At the rev-vdW-DF2 level, the loss of one O atom from adsorbed WOI3 to the W(110) surface, leaving WI3* and O* (remark: further bonds break past the saddle) shows a W-O bond length in the transition state (breaking bond) of 2.47 Å, an imaginary frequency of the transition state (magnitude, rigid slab) of 25 cm^-1, a net adsorbate charge at the transition state from Bader analysis of -1.90 e and a ZPE correction to Ea,fwd of -0.02 eV.